{"compound": "As2Ca6Ga2Se5", "space_group": "P63/mmc, #194", "method": "DFT-r2SCAN", "ion-clamped dielectric constant (r²SCAN)": 7.04}
{"compound": "Al9BaCsMg7N16Sr2", "space_group": "P1, #1", "method": "DFT-r2SCAN", "ion-clamped dielectric constant (r²SCAN)": 4.86}
{"compound": "Cd12GeHg5S12Se6", "space_group": "P1, #1", "method": "DFT-r2SCAN", "ion-clamped dielectric constant (r²SCAN)": 6.74}
{"compound": "CdMg11O24Zn12", "space_group": "P-3m1, #164", "method": "DFT-r2SCAN", "ion-clamped dielectric constant (r²SCAN)": 3.82}
{"compound": "CsAgHfSe2S", "space_group": "P21/m", "method": "DFT-r2SCAN", "ion-clamped dielectric constant (r²SCAN)": 6.27}
{"compound": "SbScSe3", "space_group": "C2/c, #15", "method": "DFT-r2SCAN", "ion-clamped dielectric constant (r²SCAN)": 10.79}
{"compound": "CsTaS3", "space_group": "Cmc21", "method": "DFT-r2SCAN", "ion-clamped dielectric constant (r²SCAN)": 5.65}
{"compound": "AgCl6Cs2Lu", "space_group": "Fm-3m, #225", "method": "DFT-r2SCAN", "ion-clamped dielectric constant (r²SCAN)": 3.07}
{"compound": "Al3Be2Li3S10Zn2", "space_group": "P1, #1", "method": "DFT-r2SCAN", "ion-clamped dielectric constant (r²SCAN)": 4.49}
{"compound": "Ba2ZrNbO6", "space_group": "P-6m2", "method": "DFT-r2SCAN", "ion-clamped dielectric constant (r²SCAN)": 5.16}
{"compound": "BaClF4H6N3Zn3", "space_group": "P1, #1", "method": "DFT-r2SCAN", "ion-clamped dielectric constant (r²SCAN)": 2.50}
{"compound": "HfO6Pb2", "space_group": "P21/c, #14", "method": "DFT-r2SCAN", "ion-clamped dielectric constant (r²SCAN)": 6.03}